Simulation summary

GaAlCs2S4 [C2], (001) in-plane biaxial strain of -2.4% / DFT (PBEsol) / electron effective mass 0.37 electron masses
Li2CdSiTe4 [I-4] / r2SCAN meta-GGA / electron effective mass 0.62 electron masses
hexagonal boron nitride, uniaxially strained by +1% along [1-100] / DFT-LDA / electron effective mass 0.50 electron masses
LuLa5O9 [Cm] / DFT (PBEsol) / electron effective mass 1.54 electron masses
Ge2COS [Cc] / MS2 / electron effective mass 0.35 electron masses
Ga2InP3 [Cm] / DFT (PBE) / electron effective mass 0.19 electron masses
Zr3HfS8 [I-42m] / DFT (PBEsol) / electron effective mass 0.24 electron masses
TiHfSr2O6 [P4/mmm], at 12 GPa / DFT-LDA / electron effective mass 0.52 electron masses
Zn3Be3S4Se2 [Cm] / DFT (PBE) / electron effective mass 0.22 electron masses
WMoS4 [P-6m2], -2.4% biaxial strain in the (0001) plane / PBE+D3(BJ) / electron effective mass 0.47 electron masses
Zn3Mg5SSe7 [R3m] / DFT (PBEsol) / electron effective mass 0.15 electron masses
LiNaS2 [P3m1], (0001) biaxial strain, ε_∥ = +1.5%, ε_⊥ = 0 / PBEsol+D3 / electron effective mass 0.57 electron masses